According to r2SCAN meta-GGA, CuMn3Cr8Se16 (copper manganese chromium selenide) (space group R3m, rhombohedral) has a magnetisation μ0M of 0.75 T and a degree of spin polarisation at the Fermi energy of 100 %. At the r2SCAN meta-GGA level, HoIrGe (holmium iridium germanide) (space group Pnma, orthorhombic) shows a ρ × λ (worst axis) of 39.0 ×10⁻¹⁶ Ω m². According to r2SCAN meta-GGA, La4RhPt2 intermetallic (space group C2/m, monoclinic) has a number of 5d electrons per platinum atom in filled states of 8.9 and a barycentre of the filled part of the Pt 5d band referenced to the Fermi energy of -3.74 eV. According to r2SCAN+rVV10 shifted to the HSE06 gap, Ba2LaAlTe5 (barium lanthanum aluminum telluride) (space group Cmc2_1, orthorhombic) has a static refractive index n(0) of 2.62, a high-frequency dielectric constant of 6.89, a real part of the complex refractive index at 589 nm of 2.93, a long-wavelength refractive-index anisotropy of 0.056, an optical anisotropy Δn (589 nm) of 0.169 and a direct absorption edge (α = 1 μm⁻¹) of 1.92 eV. At the r2SCAN meta-GGA level, LaNb2N3 (space group Immm) shows an elastic modulus c44 of 133 GPa, an elastic modulus c55 of 113 GPa and an elastic modulus c66 of 109 GPa. At the r2SCAN meta-GGA level, Ta5Nb6Mo intermetallic (space group Cmmm, orthorhombic) shows an electric field gradient Vzz at Mo of 1.28 ×10²¹ V/m², an asymmetry parameter η of the Mo EFG tensor of 0.35, a magnitude of e²qQ/h at the Mo site of 0.684 MHz and a highest nuclear quadrupole resonance frequency of molybdenum of 0.200 MHz. According to r2SCAN meta-GGA, MgPdCuSi (magnesium palladium copper silicide) (space group F-43m, cubic) has a Pd 4d partial density of states at the Fermi level per eV per Pd atom of 0.18, a Cu 3d partial density of states at the Fermi level per eV per Cu atom of 0.078 and a Si 3p partial density of states at the Fermi level per eV per Si atom of 0.45. At the r2SCAN+U level, MnRh2O6 (manganese rhodium oxide) (space group P4_2/mnm, tetragonal) shows a mean Bader charge on manganese atoms of 2.04 e, a mean Bader charge on rhodium atoms of 1.72 e and a mean Bader charge on oxygen atoms of -0.91 e. According to r2SCAN meta-GGA, CaAg2 intermetallic (space group P6/mmm, hexagonal) has an unscreened free-electron (Drude) plasma energy of 5.99 eV, a lowest principal unscreened plasma frequency of 5.07 eV, a lowest volume plasmon energy Ep of 3.78 eV, a width of the transparency window above the plasmon of 0.00 eV, a plasmonic quality factor −ε1/ε2 at 633 nm of 0.81 and a solar-weighted absorptance of an optically thick sample of 27 %. According to r2SCAN meta-GGA, CaAl3Si (calcium aluminum silicide) (space group I4mm, tetragonal) has a density of states at the Fermi energy of 0.44 per eV per atom. At the r2SCAN meta-GGA level, Au5GaSn intermetallic (space group P4/mmm, tetragonal) shows a small-sphere absorption in water over the 400–700 nm range of 21 μm²/μm³ and a small-sphere absorption in water over the 700–1350 nm range of 1.9 μm²/μm³. According to r2SCAN shifted to the HSE06 gap, ZnAl2Se2S2 (space group C2) has a static refractive index n(0) of 2.28, a high-frequency dielectric constant of 5.21, a real part of the complex refractive index at 589 nm of 2.38, a long-wavelength refractive-index anisotropy of 0.022, an optical anisotropy Δn (589 nm) of 0.029 and an Abbe number (νd) of 19. At the r2SCAN meta-GGA level, YBi2IrO8 (yttrium bismuth iridium oxide) (space group Cmmm, orthorhombic) shows an Y 4d partial density of states at the Fermi level per eV per Y atom of 0.034, a Bi 6s partial density of states at the Fermi level per eV per Bi atom of 0.21, a Bi 6p partial density of states at the Fermi level per eV per Bi atom of 0.021, an Ir 5d partial density of states at the Fermi level per eV per Ir atom of 0.42 and an O 2p partial density of states at the Fermi level per eV per O atom of 0.18. According to r2SCAN+U, Cs3SrPu2Cl9 (cesium strontium plutonium chloride) (space group P-3m1, trigonal) has a number of 3p electrons per chlorine atom in filled states of 5.6 and a centre of gravity of the occupied Cl 3p states with respect to the top of the valence band of -5.91 eV. At the r2SCAN meta-GGA level, Ti3Cu4Ge4 (space group Immm) shows a mean Bader atomic volume of titanium of 11.3 Å^3, a mean Bader atomic volume of copper of 12.9 Å^3 and a mean Bader atomic volume of germanium of 18.5 Å^3. At the r2SCAN meta-GGA level, YScCmSbO7 (space group Imma) shows a number of 4d electrons per yttrium atom in filled states of 1.1, a centre of gravity of the occupied Y 4d states with respect to the top of the valence band of -3.66 eV, a number of 3d electrons per scandium atom in filled states of 1.1, a centre of gravity of the occupied Sc 3d states with respect to the top of the valence band of -3.22 eV, a per-atom curium 6d orbital population (occupied states) of 1.1 and a centroid of the occupied Cm 6d PDOS (VBM set to zero) of -3.43 eV. According to r2SCAN meta-GGA, LaMn6Sn4Ge2 (space group P6/mmm) has a ρ × λ (worst axis) of 20.9 ×10⁻¹⁶ Ω m² and a spin polarisation of the current of 37 %. According to r2SCAN meta-GGA, Zr2GaSi (zirconium gallium silicide) (space group Amm2, orthorhombic) has an elastic modulus c44 of 75.9 GPa, an elastic modulus c55 of 66.8 GPa and an elastic modulus c66 of 147 GPa. According to r2SCAN meta-GGA, Ca3Ga2Sn4 (space group C2/m) has a ρ × λ (worst axis) of 124 ×10⁻¹⁶ Ω m². According to r2SCAN meta-GGA, Y2MnIr3 (space group R-3m) has a slope of ln(magnetic moment) vs. ln(volume) of 0.83 and an incompressibility K of 170 GPa. At the r2SCAN+rVV10 level, Ac4SiS3 (space group I4/mmm) shows a mean Bader atomic volume of actinium of 26.9 Å^3, a mean Bader atomic volume of silicon of 37.7 Å^3 and a mean Bader atomic volume of sulfur of 30.8 Å^3. According to r2SCAN meta-GGA, Cu2AgZn8 (space group C2/m) has an elastic modulus c46 of 3.5 GPa. At the r2SCAN meta-GGA level, Mn2FeNi intermetallic (space group I-4m2, tetragonal) shows a nearest-neighbour bond length d(Mn–Fe) of 2.56 Å and a nearest-neighbour bond length d(Mn–Ni) of 2.56 Å. At the r2SCAN+U level, KTlNiF6 (potassium thallium nickel fluoride) (space group P-31c, trigonal) shows a number of 3d electrons per nickel atom in filled states of 8.1, a centre of gravity of the occupied Ni 3d states with respect to the top of the valence band of -1.32 eV, a number of 2p electrons per fluorine atom in filled states of 5.7 and a centre of gravity of the occupied F 2p states with respect to the top of the valence band of -2.44 eV.